Simulation summary

Task: estimate the PET-OMAD-S (machine-learned potential) result for TiMo3Ge8 (Pm).
Answer: average volume per atom 15.6 A^3/atom

Q: What does r²SCAN give for BaPdCuSb2 (P4/nmm)?
A: The average volume per atom is 24.2 A^3/atom.

Q: What does r²SCAN give for Ta5 Ti1 W6 (Immm, No. 71)?
A: The average volume per atom is 16.7 A^3/atom.

Task: estimate the GGA-PBEsol result for Co3 Fe2 Mn4 Ni1 Pd2 (I4mm, No. 107).
Answer: average volume per atom 12.2 A^3/atom